DFT results

Q: What does TASK give for C substituting for O, with F added, near the a-SiO₂/a-InGaZnO₄ interface (within non-crystalline InGaZnO₄, 1.7 Å from interface no. 1) (remark: one site in one model; one charge is only metastable; the glass itself may hold the carrier; the passivant doesn't stay bonded at the defect; includes a wider rearrangement of the stack; an unsure charge correction; the same calculation in HSE06 missed its lab check)?
A: The (+5/+4) charge transition level above the a-InGaZnO₄ VBM is 3.21 eV.